Sn2Te [P63/mmc, no. 194] (same cell size and shape as Pt2Te) was studied in optB86b-vdW, where its density of states within about 0.2 eV of the Fermi level equals 0.493 states/eV per atom.
IrCu2 [C2/m, no. 12] was studied in MS1, where its density of states within about 0.2 eV of the Fermi level equals 1.123 states/eV per atom.
Within HSE, SnPbGe2 [Pmc21, no. 26] is found to have a density of states within about 0.2 eV of the Fermi level of 0.041 states/eV per atom.
Within GGA-PBEsol, RuRhPtAl3 [Amm2, no. 38] (+3% equibiaxial strain in (001), other strain components zero) is found to have a density of states within about 0.2 eV of the Fermi level of 0.245 states/eV per atom, an energy relative to the unstrained cell of 34.11 meV/atom and a mean in-plane stress, positive in tension of 12.53 GPa.
Within r²SCAN, AgAl3 [P4/nmm] (remark: doubtful: the k-mesh, or the interpolation on it, may be too coarse) is found to have a density of states within about 0.2 eV of the Fermi level of 0.287 states/eV per atom.
Pt2B [P63/mmc, no. 194] ((0001)-plane biaxial strain: +1.5%) was studied in GGA-PBEsol, where its density of states within about 0.2 eV of the Fermi level equals 0.575 states/eV per atom, its energy relative to the unstrained cell equals 6.296 meV/atom and its mean in-plane stress, positive in tension equals 5.038 GPa.
Within r²SCAN, YRuZnSi2 [I-4m2, no. 119] is found to have a density of states within about 0.2 eV of the Fermi level of 0.642 states/eV per atom, a Drude plasma energy (mean over directions) of 3.757 eV, a Drude plasma energy (in the basal plane) of 3.490 eV, a Drude plasma energy (along c) of 4.241 eV, a resistivity times mean free path, ρλ (mean over directions) of 13.51 10⁻¹⁶ Ω m² and a resistivity times mean free path, ρλ (in the basal plane) of 14.42 10⁻¹⁶ Ω m².
La2AsTe [P4/mmm, no. 123] was studied in GGA-PBEsol, where its density of states within about 0.2 eV of the Fermi level equals 0.414 states/eV per atom, its mean Fermi velocity equals 6.412 10⁵ m/s, its shear modulus (Hill average) equals 35.60 GPa, its Young's modulus (Hill average) equals 90.86 GPa, its elastic constant C11 equals 113.2 GPa and its elastic constant C12 equals 72.87 GPa.